DFT results

Task: estimate the r²SCAN+U+rVV10 result for MnCl (I4/mmm).
Answer: strain ε of the best symmetry-retaining coincidence lattice with ZnO(0001) 4.5 %, MCIA on ZnO(0001) (mismatch ≤ 2%) 54 Å², lattice mismatch strain with Ni(001) for the best simple match that retains symmetry 4.5 % and lattice mismatch strain with the ZnO(0001) substrate at the best simple match 4.5 %